Calculated properties

Task: estimate the v2-sregTM result for Cl replacing S (site 2 of 4) in hexagonal TaNbW2S8 [P-6m2] (1 in 24).
Answer: density of states within about 0.4 eV of the Fermi level 0.424 states/eV per atom

Task: estimate the HSE06 result for a neutral Co-site vacancy in rhombohedral Hf2MnCo3 [R-3m] (24-atom cell).
Answer: density of states within about 0.4 eV of the Fermi level 0.448 states/eV per atom, spin polarisation near the Fermi level -5.38 %, net spin moment of the cell 22.2 μB and largest spin moment on one atom 3.372 μB

Q: What does r2SCAN+rVV10+SOC give for tetragonal Co2HfSi2 [I4/mmm]?
A: The density of states within about 0.4 eV of the Fermi level is 0.467 states/eV per atom.

Q: What does r²SCAN give for Si replacing Al (next to 6 Al, 3 Cu and 3 Ti) in trigonal Ti2CuAl [P3m1] (1 in 8)?
A: The density of states within about 0.4 eV of the Fermi level is 0.887 states/eV per atom.

Q: What does GGA-PBEsol give for a neutral Ga-on-Al antisite (8-fold site) in Au3GaAl2 [P21/m] (24-atom cell)?
A: The density of states within about 0.4 eV of the Fermi level is 0.267 states/eV per atom.

Task: estimate the r²SCAN result for cubic MgCu5 [F-43m].
Answer: density of states within about 0.4 eV of the Fermi level 0.320 states/eV per atom

Task: estimate the r²SCAN result for Ir replacing Pt in C15 EuPt2 (1 in 16) (remark: doubtful).
Answer: density of states within about 0.4 eV of the Fermi level 2.336 states/eV per atom

Task: estimate the r²SCAN result for P replacing S in triclinic AgSO4 (silver(II) sulphate) [P-1] (1 in 6).
Answer: density of states within about 0.4 eV of the Fermi level 0.296 states/eV per atom

Task: estimate the v2-sregTM result for In3Bi3Se3S5 [P1].
Answer: density of states within about 0.4 eV of the Fermi level 0.246 states/eV per atom

Task: estimate the r²SCAN result for orthorhombic Mn2ZrCSi [Cmcm].
Answer: density of states within about 0.4 eV of the Fermi level 0.543 states/eV per atom, spin polarisation near the Fermi level 6.03 % and largest spin moment on one atom 1.580 μB

Task: estimate the GAM result for a neutral Pd-site vacancy (next to 6 Ni, 2 Pd and 4 Sn) in orthorhombic Pd3Ni3Sn2 [Pmmm] (32-atom cell).
Answer: density of states within about 0.4 eV of the Fermi level 0.770 states/eV per atom

Q: What does v2-sregTM give for hexagonal Mg15Bi [P-6m2]?
A: The density of states within about 0.4 eV of the Fermi level is 0.437 states/eV per atom.

Q: What does r²SCAN give for a neutral P-site vacancy (9-fold site) in hexagonal ScNi6P4 [P-6m2] (33-atom cell)?
A: The density of states within about 0.4 eV of the Fermi level is 0.518 states/eV per atom.

Q: What does MS1 give for Ta3WTi2C6 [P-1]?
A: The density of states within about 0.4 eV of the Fermi level is 0.324 states/eV per atom.

Task: estimate the r2SCAN+rVV10 result for Ni substituting for Al in C11b Cr2Al [I4/mmm] (20% Ni).
Answer: density of states within about 0.4 eV of the Fermi level 0.799 states/eV per atom

Q: What does rVV10 give for a neutral Br-site vacancy (site 1 of 2) in monoclinic WTlOBr4 [C2/m] (28-atom cell)?
A: The density of states within about 0.4 eV of the Fermi level is 0.613 states/eV per atom.

Task: estimate the BEEF-vdW result for tetragonal CaAgAl6 [P4/mmm].
Answer: density of states within about 0.4 eV of the Fermi level 0.265 states/eV per atom

Task: estimate the r2SCAN+SOC result for a neutral Ti-site vacancy (site 1 of 3) in monoclinic ZrTi3Pt4Si4 [Pm] (24-atom cell).
Answer: density of states within about 0.4 eV of the Fermi level 0.493 states/eV per atom

Q: What does HSE06 give for Ni replacing Pt in orthorhombic TiTaPtAl3 [Amm2] (1 in 6)?
A: The density of states within about 0.4 eV of the Fermi level is 0.331 states/eV per atom.

Q: What does r2SCAN+SOC give for CaPdRhGe2 [I-4m2]?
A: The density of states within about 0.4 eV of the Fermi level is 0.509 states/eV per atom.

Task: estimate the HSE06 result for Te replacing Se in orthorhombic TiSnS3Se [Imm2] (1 in 6).
Answer: density of states within about 0.4 eV of the Fermi level 0.059 states/eV per atom

Task: estimate the r2SCAN+rVV10 result for Y4CS3 [I4/mmm].
Answer: density of states within about 0.4 eV of the Fermi level 0.285 states/eV per atom

Q: What does HSE12s give for ZnAuAg3 [Cm] (remark: doubtful: the k-mesh, or the interpolation on it, may be too coarse)?
A: The density of states within about 0.4 eV of the Fermi level is 0.242 states/eV per atom.

Q: What does GGA-PBEsol give for a neutral Sn interstitial in tetragonal Ba2AgZn3Sn4 [P-4m2] (30-atom cell)?
A: The density of states within about 0.4 eV of the Fermi level is 0.297 states/eV per atom.